DFT results

| compound | symmetry | case | functional | out-of-plane strain ε_⊥ for the (001) orientation [%] |
|---|---|---|---|---|
| ZnBi2O6 | P42/mnm | +3% isotropic strain within the (001) plane | DFT (PBE) | -2.055 |